When cubic ordered CdS₀.₂₅Se₀.₇₅ (P-43m) is calculated with PBEsol+U, the volume is 27.3 Å³/atom. When trigonal La₃Pb₂Ga (P-3m1) is calculated with LDA, the density of states within about 0.2 eV of the Fermi level is 0.971 states/eV per atom.